Simulation summary

We ran LAK with a full core hole on r2SCAN geometries on an O atom (of a hydroxyl; neighbours Zn at 2.03 Å (which has 4 O), Zn at 2.11 Å (4 O), Zn at 2.12 Å (4 O); H at 0.971 Å; 0.97 Å from the defect) at interstitial H (charge +1; as a hydroxyl; nearest metals Zn at 2.5 Å, Zn at 2.6 Å, Zn at 2.6 Å, In at 2.7 Å and In at 3.2 Å) in InGaZnO4 (amorphous, low density, 5.24 g/cm³) (remark: such values missed their lab check; a learned potential made the glass; includes a lasting rearrangement of the glass) and found that its shift of the onset of the O K-edge absorption (relative to the same atom without the defect) is 1.66 eV and its shift of the centroid of the O K-edge absorption (relative to the same atom without the defect) is 0.80 eV.